Pd5Al3 (Pbam), Cd substituting for Pd (next to 6 Al and 7 Pd), 1 in 20 by DFT-r2SCAN -> substitution energy 1.8 eV